DFT results

According to r2SCAN, a (103) slab of Cr3MnAl2 in P4mm, no. 99 has a surface energy γ of 1.88 J/m2. At the a fit to the RPA's screening (on r²SCAN's bands) level, ordered ZnTe0.2Se0.8 in I-4, no. 82 shows a range-separation parameter of the model dielectric function of 1.21 Å⁻¹.